Simulation summary

Formula & Symmetry & Case & Method & Result \\
\hline
WSi2C3 & Imm2 & +1.5% uniaxial strain along [001] & r²SCAN & longest distance from Si to its first shell of neighbours 1.906 Å; mean transverse strain -0.455 % \\
Si2N2O & Cmc21 & +0.8% biaxial strain in the (100) plane & r²SCAN & longest distance from Si to its first shell of neighbours 1.734 Å; strain normal to the (100) plane -0.339 % \\
orthorhombic MgSiN2 & Pna21 & (001) biaxial strain, ε = +0.8% & r²SCAN & longest distance from Si to its first shell of neighbours 1.767 Å; strain normal to the (001) plane -0.456 % \\
GeSiO4 & Cmmm & +1.6% biaxial strain in the (010) plane & r²SCAN & longest distance from Si to its first shell of neighbours 1.826 Å; strain normal to the (010) plane -0.421 % \\